Simulation summary

formula	symmetry	case	method	V/N [Å³/atom]
Tl2AgCuTe2	P-4m2	-	r2SCAN	28.4
Rb2PtO2	Immm, no. 71	no spin	r2SCAN	19.0
RbK5O2Cl2	Amm2	-	r²SCAN+rVV10	26.8
CoInGaO4	R3m	-	r²SCAN+U	11.7
NaAgCl4	I4/mcm	-	HSEsol	23.9
MgCo2O4	Fd-3m, no. 227	-	r2SCAN	9.4
IrTaO4	Imma	-	r2SCAN	11.1
Rb4AsTe4	P3	-	r²SCAN+rVV10	41.2
TlSe-type In0.5Ga0.5Te	I4/mcm, no. 140	-	r²SCAN+rVV10	29.8
EuGd3C2Cl3	P2_1/m, no. 11	-	PBE	23.2
ScRhBi	Pnma, no. 62	-	r2SCAN	20.6
Rb3RuO4	I-42m	-	r2SCAN	21.4